{"compound": "HoAl3Cl12", "space_group": "P3112", "system": "(10-12) surface", "method": "r2SCAN+rVV10", "remark": "perhaps lowered by a distortion", "E_surf [J/m^2]": 0.17}
{"compound": "MnSn(BO3)2", "space_group": "R-3", "system": "(0001) slab", "method": "r²SCAN", "E_surf [J/m^2]": 1.04}
{"compound": "Pr-Pd-Ga compound PrPd2Ga3", "space_group": "P6/mmm", "system": "(11-20) slab", "method": "r²SCAN", "E_surf [J/m^2]": 1.20}
{"compound": "lutetium zirconium oxide (Lu2ZrO5)", "space_group": "C2/c", "system": "(1 0 0) slab", "method": "r²SCAN", "E_surf [J/m^2]": 1.44}
{"compound": "barium lanthanum oxide (BaLaO)", "space_group": "P4/nmm", "system": "(1 0 2) slab", "method": "r2SCAN+rVV10", "E_surf [J/m^2]": 0.54}
{"compound": "barium niobium oxide (Ba3Nb2O8)", "space_group": "R-3", "system": "(01-15) slab", "method": "r²SCAN", "E_surf [J/m^2]": 0.56}
{"compound": "Rh-Pd-Be compound RhPd2Be3", "space_group": "P4/mmm", "system": "(1 0 2) slab", "method": "r²SCAN", "E_surf [J/m^2]": 2.29}
{"compound": "cobalt silicide (Co2Si3)", "space_group": "Pcca", "system": "(1 1 0) slab, non-spin-polarized", "method": "r²SCAN", "remark": "perhaps lowered by a distortion", "E_surf [J/m^2]": 1.24}
{"compound": "potassium indium telluride (K2In2Te3)", "space_group": "C2/m", "system": "(0 2 1) slab", "method": "r2SCAN+rVV10", "E_surf [J/m^2]": 0.38}
{"compound": "protactinium carbide", "space_group": "Fm-3m", "system": "(1 0 0) slab", "method": "PBEsol", "E_surf [J/m^2]": 1.48}
{"compound": "titanium tungsten phosphide (TiW3P4)", "space_group": "Pm", "system": "(1 0 -1) slab", "method": "PBEsol", "E_surf [J/m^2]": 1.80}
{"compound": "L12 ScGa3", "space_group": "Pm-3m", "system": "(110) surface", "method": "r²SCAN", "E_surf [J/m^2]": 1.07}
{"compound": "In-Bi compound In2Bi", "space_group": "P63/mmc", "system": "(11-20) slab", "method": "r2SCAN+rVV10", "E_surf [J/m^2]": 0.44}
{"compound": "SrZnSb2", "space_group": "Pnma", "system": "(301) surface", "method": "r²SCAN", "E_surf [J/m^2]": 0.46}
{"compound": "Gd-Pt compound Gd3Pt", "space_group": "Pnma", "system": "(0 2 1) slab", "method": "r²SCAN", "E_surf [J/m^2]": 1.01}
{"compound": "erbium bismuth oxide (ErBiO3)", "space_group": "R3c", "system": "(10-10) slab", "method": "r²SCAN", "E_surf [J/m^2]": 1.00}
{"compound": "Mn5Ge3", "space_group": "P63/mcm", "system": "(11-22) surface", "method": "r²SCAN", "E_surf [J/m^2]": 1.20}
{"compound": "dihafnium silicide", "space_group": "I4/mcm", "system": "(1 1 2) slab", "method": "r2SCAN+rVV10", "E_surf [J/m^2]": 2.64}
{"compound": "Gd2Ru2O7", "space_group": "Fd-3m", "system": "(211) surface", "method": "r²SCAN", "E_surf [J/m^2]": 1.66}
{"compound": "ordered K0.625Li0.375TiO5As", "space_group": "P1", "system": "(1 0 1) slab", "method": "r²SCAN", "remark": "may be polar", "E_surf [J/m^2]": 0.95}
{"compound": "BaH(OH)", "space_group": "P4/nmm", "system": "(211) surface", "method": "r²SCAN", "E_surf [J/m^2]": 0.44}
{"compound": "La-Mn-Ni compound LaMn2Ni3", "space_group": "P6/mmm", "system": "(30-31) slab", "method": "r²SCAN", "E_surf [J/m^2]": 1.61}
{"compound": "hafnium titanium nitride (HfTiN)", "space_group": "P3m1", "system": "(01-13) slab", "method": "PBEsol", "E_surf [J/m^2]": 2.30}
{"compound": "Sr-Au-In compound SrAuIn3", "space_group": "I4mm", "system": "(1 1 2) slab", "method": "r²SCAN", "E_surf [J/m^2]": 0.62}
{"compound": "ordered MgGeAs1.5P0.5", "space_group": "C2", "system": "(3 1 -1) slab", "method": "r2SCAN+rVV10", "remark": "may be polar", "E_surf [J/m^2]": 0.90}
{"compound": "InSb3Se6", "space_group": "P21/m", "system": "(1 0 -1) slab", "method": "r2SCAN+rVV10", "E_surf [J/m^2]": 0.30}
{"compound": "Ca2ScNbO6", "space_group": "P21/c", "system": "(111) surface", "method": "r²SCAN", "E_surf [J/m^2]": 1.34}
{"compound": "HfMnGe", "space_group": "P-62m", "system": "(11-20) surface", "method": "r²SCAN", "E_surf [J/m^2]": 2.08}
{"compound": "K2CuCl5", "space_group": "I4mm", "system": "(103) surface", "method": "r2SCAN+rVV10", "E_surf [J/m^2]": 0.24}
{"compound": "Ge7Si25", "space_group": "P1", "system": "(0 0 1) slab", "method": "r²SCAN", "E_surf [J/m^2]": 1.38}
{"compound": "Mn-Co-Al compound Mn3Co4Al", "space_group": "I4/mmm", "system": "(1 1 4) slab", "method": "r²SCAN", "E_surf [J/m^2]": 2.40}
{"compound": "Ag3Cd2", "space_group": "Fdd2", "system": "(131) surface", "method": "r²SCAN", "E_surf [J/m^2]": 0.90}